Simulation summary

compound; theory; result
Si migration along O-Si⁴⁺-O at the Si(001)/SiO2 interface under +0.7% strain (model A, around site 31, Si-O-Si angles 161° and 148°); HSE06; "net energy change on hopping -0.893 eV; energy barrier for the hop 0.919 eV"
O2 on +3%-strained, adsorbate-free Pt(111); r2SCAN (VASP); "O2 dissociation barrier 0.00 eV; E_ads(O2, dissociative) -3.02 eV; work function Φ before O2 reaches the surface 5.72 eV"
Σ5(210) Co grain boundary with B at interstitial sites 1 and 3; PET-OMATPES (a learned potential); "energy of segregation per defect -1.71 eV; boundary energy γ -2.46 J/m^2; excess free volume 0.853 Å"
interstitial carbon occupying a film void with no near neighbours (site 2) in model 21 of the amorphous Ti0.50(Si,Ge)0.50-on-Si0.5Ge0.5 contact; r2SCAN (VASP, relaxed); "E_seg relative to the bulk -0.645 eV; shift in the Schottky barrier for electrons 0.074 eV; ΔV on dopant incorporation 5.63 Å³"
P at film void site 1 (neighbors Ti ×1, Ge ×2, Si ×4) in a-Ti0.50(Si,Ge)0.50/Si0.5Ge0.5 contact stack sample #14; PET-MAD (a learned potential, unrelaxed); E_seg relative to the bulk 3.11 eV
carbon diffusing via Si⁰–Si³⁺–O at the SiO2/Si(110) interface strained by +4.0% (model A, entry 1: d(Si–Si) = 2.33 Å, ∠Si–O–Si = 125°); PET-MAD (a learned potential); "formation energy with respect to the atom in crystalline silicon 0.707 eV; net energy change on hopping 1.97 eV"
O/Os(1 ML)/Ru/Os(0001) system subjected to -1.3% strain; the mean of r2SCAN and BEEF-vdW; "E_ads(O) at 1/4 ML -2.51 eV; adsorption energy E_ads of the O added between 1/4 and 1/2 ML -2.08 eV; differential Ead of O (θ from 1/2 to 1 ML) -1.37 eV; change in surface work function upon adsorption of 1/4 ML 0.02 eV; surface-normal vibrational wavenumber of O at 1/4 ML 518 1/cm; energy of surface–subsurface layer interchange in the presence of chemisorbed O -0.11 eV per atom"
Sb substituting for Ge in plane 4 (site 3, 2 Ge and 2 Si neighbors) at the a-Ti0.50(Si,Ge)0.50/Si0.5Ge0.5 interface, sample 22; HSE06 + spin-orbit coupling; "E_seg relative to the bulk -0.524 eV; shift in the Schottky barrier for electrons -0.685 eV"